| Crystal | Symmetry | System | Method | Remark | Result |
|---|---|---|---|---|---|
| SnSi₄C₃Ge₂ | R3m, #160 | under an applied pressure of 4.5 GPa | PBEsol | - | density of states within about 0.2 eV of the Fermi level 0.171 states/eV per atom |
| WCrN₂ | P-6m2, #187 | ε_biax = -1% in the (0001) plane | PBE | - | density of states within about 0.2 eV of the Fermi level 0.780 states/eV per atom; mean Fermi velocity 3.546 10⁵ m/s; largest spin moment on one atom 0.000 μB |
| Ni4SiGe3 | Pm | -1% uniaxial strain along [010] | PBE | - | density of states within about 0.2 eV of the Fermi level 0.333 states/eV per atom; uniaxial stress, positive in tension -0.677 GPa |
| NiSrBaAsO₆ | F-43m, #216 | - | r2SCAN | doubtful | density of states within about 0.2 eV of the Fermi level 0.159 states/eV per atom |
| double perovskite OsCaBa₂O₆ | - | under an applied pressure of 6 GPa | TPSS | - | density of states within about 0.2 eV of the Fermi level 0.453 states/eV per atom; spin polarisation near the Fermi level 85.82 %; largest spin moment on one atom 1.294 μB |
| Sr₂RhO₄ (distrontium rhodate) | I4/mmm, #139 | under an applied pressure of 6 GPa | PBE | - | density of states within about 0.2 eV of the Fermi level 0.429 states/eV per atom; spin polarisation near the Fermi level -39.30 %; largest spin moment on one atom 0.634 μB |
| TiWTa₂Si₄ | Pmm2, #25 | - | PBEsol | - | density of states within about 0.2 eV of the Fermi level 0.439 states/eV per atom |
| NiCoSi₂ | P2₁, #4 | - | revPBE | - | density of states within about 0.2 eV of the Fermi level 0.405 states/eV per atom |
| YbSi | Cmcm, #63 | ε_biax = +1% in the (100) plane | PBE | doubtful | density of states within about 0.2 eV of the Fermi level 0.397 states/eV per atom; mean Fermi velocity 3.974 10⁵ m/s; energy relative to the unstrained cell 1.667 meV/atom |
| rock-salt ZrN | Fm-3m | -1.6% uniaxial strain along [110] | PBEsol | - | density of states within about 0.2 eV of the Fermi level 0.321 states/eV per atom; mean Fermi velocity 10.31 10⁵ m/s; energy relative to the unstrained cell 3.086 meV/atom; uniaxial stress, positive in tension -5.434 GPa |
| CuAl₂ (copper dialuminide) | Amm2, #38 | under an applied pressure of 1.5 GPa | PBEsol | doubtful | density of states within about 0.2 eV of the Fermi level 0.332 states/eV per atom |
| ordered Ta₀.₈Nb₀.₂C | I4/mmm, #139 | - | optB88-vdW | - | density of states within about 0.2 eV of the Fermi level 0.331 states/eV per atom |
| Mo₂TiSi₆ | C222, #21 | strained +1.5% in shear between [010] and [001] | PBE | - | density of states within about 0.2 eV of the Fermi level 0.385 states/eV per atom |
| Ti2TaNbRu4 | P4/mmm | -1% uniaxial strain along [110] | r2SCAN | doubtful | density of states within about 0.2 eV of the Fermi level 0.757 states/eV per atom |
| LiLaCdP2 | Pmmm | at 2.5 GPa | PBEsol | doubtful | density of states within about 0.2 eV of the Fermi level 0.212 states/eV per atom |
| Pt₃TiSi₄ | Pm, #6 | +3% biaxial strain in (001), no Poisson relaxation | PBEsol | - | density of states within about 0.2 eV of the Fermi level 0.577 states/eV per atom |